{"compound": "PrRuGe", "space_group": "#129", "method": "r2SCAN", "D(EF) [per eV per atom]": 0.74}
{"compound": "Ta14WFe", "space_group": "#65", "method": "r2SCAN", "D(EF) [per eV per atom]": 1.01}
{"compound": "Ca3IrGa3", "space_group": "#12", "method": "r2SCAN", "D(EF) [per eV per atom]": 0.63}
{"compound": "Nb2IrZn", "space_group": "#47", "method": "r2SCAN", "D(EF) [per eV per atom]": 0.55}
{"compound": "La2RhIr3Sn4", "space_group": "#115", "method": "r2SCAN", "D(EF) [per eV per atom]": 0.56}
{"compound": "LiY4ZnAl2", "space_group": "#166", "method": "r2SCAN", "D(EF) [per eV per atom]": 0.74}
{"compound": "CoMnFeS4", "space_group": "#91", "method": "r2SCAN", "D(EF) [per eV per atom]": 0.55}
{"compound": "Pd6Sn2As", "space_group": "#189", "method": "r2SCAN", "D(EF) [per eV per atom]": 0.20}
{"compound": "Rh5Ir4Cu", "space_group": "#123", "method": "r2SCAN", "D(EF) [per eV per atom]": 1.05}
{"compound": "Hf2NbMn3", "space_group": "#38", "method": "r2SCAN", "D(EF) [per eV per atom]": 0.87}
{"compound": "SrFe2PN", "space_group": "#63", "method": "r2SCAN", "D(EF) [per eV per atom]": 0.13}
{"compound": "Ba2GeTeSe5", "space_group": "#36", "method": "r2SCAN+rVV10", "D(EF) [per eV per atom]": 0.12}